According to HSE06, a complex of a hydrogen interstitial and a hydrogen interstitial in zinc selenide (ZnSe) (in its lowest form at each charge) (remark: not checked against measurements) has a lowest eigenvalue of the elastic dipole tensor in charge state 0 (positive for lattice expansion) of 2.2 eV, a second-largest principal component of the elastic dipole tensor for charge state 0 (positive if the defect expands the lattice) of 2.7 eV and a maximum eigenvalue of the elastic dipole tensor Pij for q = 0 (positive = expansive) of 2.7 eV.
According to scalar-relativistic CCSD(T), a neutral Zr atom interacting with a neutral La atom in vacuum (lowest electronic state found, head-on collision, by centre-of-mass energy) (remark: not checked against measurements) has a turning-point distance for a collision energy of 1 eV of 1.996 angstrom, a turning-point distance for a collision energy of 3 eV of 1.913 angstrom, a turning-point distance for a collision energy of 10 eV of 1.749 angstrom, a turning-point distance for a collision energy of 30 eV of 1.530 angstrom, a turning-point distance for a collision energy of 100 eV of 1.245 angstrom and a turning-point distance for a collision energy of 300 eV of 0.973 angstrom.
According to non-spin-polarized r2SCAN+rVV10//rev-vdW-DF2, the reaction CH3CH(CH3)O* → CH3C(CH3)O* + H* on Al3Ti(110) (remark: the same calculation in rev-vdW-DF2 missed its lab check; these minima needn't be the lowest) has an activation barrier of the forward step, referenced to the local minimum just before the saddle point of 1.715 eV and a reverse activation barrier from the local minimum immediately after the transition state of 0.457 eV.
At the harmonic transition-state theory on rev-vdW-DF2 level, *CH₃CH₂CH₃ → *CH₃CHCH₃ + *H on C54-TiSi₂(111) (Si-terminated) (remark: this method missed its lab check on barriers) shows a log10(k1/s⁻¹), forward step, T = 200 °C of -2.6, a log10(k1/s⁻¹), forward step, T = 300 °C of -0.2, a log10(k1/s⁻¹), forward step, T = 400 °C of 1.5, a log₁₀(k_−1/s⁻¹), reverse step, per site with θ = 1 for each reacting adsorbate, T = 300 °C of 1.6 and a log10 γ at 300 °C, γ = reaction probability per gas-surface collision of -12.8.
According to ωB97M-V//r2SCAN+rVV10, the reaction Ru(tmm)(CO)3 → Ru(tmm)(CO)2* + CO (Ru(tmm)(CO)3 = tricarbonyl(trimethylenemethane)ruthenium) at a full inhibitor layer of acetylacetone (enol) (bound by Hacac + OH* → C5H7O2* + H2O; 3.3 per nm²) on amorphous HfO₂ with 6.7 OH/nm² (1.19 nm² cell) (remark: not checked against measurements; from a constrained structure, not a true saddle; one patch of a glass that a learned potential made) has a saddle-point energy relative to the isolated reactants of 3.62 eV, an ETS − EIS, with the adsorbed state as initial state (IS) of 4.23 eV and an increase in TS energy caused by the inhibitor, relative to the uninhibited surface, each at its best site of 2.91 eV.
According to transition-state theory on optB88-vdW//r2SCAN+rVV10, tetrakis(ethylmethylamido)hafnium adsorbed on a full inhibitor layer of butylphosphonic acid (bound by BuPO3H2 → PC4H10O3* + ½ H2; 5.4 per nm²), less one molecule per cell, on bare tungsten(110) (1.48 nm² cell, gas at 10 Pa) (remark: not checked against measurements; the reference layer relaxed to a lower form; with estimated vibrations) has a log10 of the equilibrium fractional coverage by the intact molecule at 250 °C, ignoring reactions of -8.1.
At the transition-state theory on RPBE with r2SCAN+rVV10's prefactor level, an isolated Mo adatom on Ru(0001) (remark: the same calculation in r2SCAN+rVV10 missed its lab check on barriers) shows a hopping rate per path in the easiest direction at 25 °C of 1100 s⁻¹, a hopping rate per path in the easiest direction at 100 °C of 89000 s⁻¹, a hopping rate per path in the easiest direction at 250 °C of 1.3e+07 s⁻¹ and a hopping rate per path in the easiest direction at 400 °C of 2e+08 s⁻¹.
At the r²SCAN level, an O atom (bonded to 1 In and 2 Ga; 3.39 Å from the defect) at an O vacancy (charge 0; the missing O was bonded to 2 In and 1 Ga; nearest metals Ga at 1.7 Å, In at 1.9 Å, In at 2.7 Å, In at 3.5 Å and In at 3.6 Å) in am-InGaZnO₄ (remark: such values missed their lab check; a learned potential made the glass) shows a C_Q (e²qQ/h) of ¹⁷O of 5.50 MHz and an asymmetry parameter η of the electric field gradient tensor of 0.01.